compound, symmetry, system, functional, remark, substitutional energy [eV]
chalcopyrite-type zinc tin antimonide, -, "vanadium incorporated on the Sn sublattice, 1 in 8", MACE-MPA-0 (machine-learned potential), -, 1.55
Mg5Rh6Cu, C2/m, "Pd substituting for Rh (next to 2 Cu, 6 Mg and 6 Rh), 1 in 12", HSE06 hybrid DFT, doubtful: it includes the strain energy of another functional's geometry, -0.79